Calculated properties

When intermetallic Rh₃In (Pm3̄m) is calculated with DFT (PBEsol), the lowest q = 0 optical phonon frequency ν_opt (minus sign if imaginary) is 126.3 cm-1, the e-ph coupling constant is 0.542 and the electronic mean free path at T = 300 K is 3.822 nm. We ran DFT (PBEsol) on nickel tin antimonide (NiSnSb) (F4̄3m) and found that its lowest q = 0 optical phonon frequency ν_opt (minus sign if imaginary) is 126.2 cm-1. We ran PET-OMat-S (machine-learned potential) on NbGeAs (I4mm) and found that its lowest q = 0 optical phonon frequency ν_opt (minus sign if imaginary) is 152.8 cm-1. When intermetallic IrAgCu₂Al₄ (P3m1) is calculated with PET-OMat-S (machine-learned potential), the lowest q = 0 optical phonon frequency ν_opt (minus sign if imaginary) is 68.20 cm-1.